DFT results

Within PBEsol on HSE06 geometries, substitutional S in diamond (carbon) (charge -1, spin 1/2, about C2v symmetry, nucleus: C with 4 C at 1.53 to 1.56 Å, 3.07 Å from the atom with the most spin, mean of 4 alike) (remark: probably depends on the cell's size) is found to have an isotropic ¹³C hyperfine coupling constant of 25.8 MHz, an anisotropic ¹³C HFC A_aniso (A∥ = A_iso + 2A_aniso) of 0.69 MHz and a N↑ − N↓ in the atom's Voronoi cell of 0.008 electrons.
Within PBEsol on HSE06 geometries, the B–Cl complex (B_Si–Cl_C) in 4H-silicon carbide (4H polytype, charge +1, spin 1/2, on the hexagonal site of C and the quasi-cubic site of Si, about C1 symmetry, nucleus: C with 4 Si at 1.83 to 1.91 Å, 1.83 Å from the atom with the most spin) is found to have an isotropic ¹³C hyperfine coupling constant of 29.5 MHz, an anisotropic ¹³C HFC A_aniso (A∥ = A_iso + 2A_aniso) of 1.27 MHz and a N↑ − N↓ in the atom's Voronoi cell of 0.028 electrons.